crystal	space group	system	method	remark	specific surface energy [J/m2]
delafossite CuGaO₂	-	(101̄0) face, 6.0 Å film	DFT-LDA	doubtful: it includes the strain energy of another functional's geometry	1.87
IrCuB	Fdd2	(100) surface, 8.6 Å film	DFT (PBEsol)	-	2.29
Mg2SeTe	I-42d	(110) surface, 13.1 Å film	r2SCAN meta-GGA	-	0.45
LaPdAg₂In₄	#166	(101̄0) face, 5.4 Å film	AM05	doubtful: it includes the strain energy of another functional's geometry	0.85